First-principles data

## C16H28CuN2O2 (space group C2/c), -2.25% biaxial strain in the (100) plane, other dimensions held
rVV10 results
remark: doubtful
directionally averaged hole effective mass (harmonic mean): 5.204 m_0

## Nb1 O6 Pb1 Ta1 (space group P1̄, triclinic), P-1 order with 67% unlike pairs
r2SCAN results
remark: doubtful
directionally averaged hole effective mass (harmonic mean): 0.735 m_0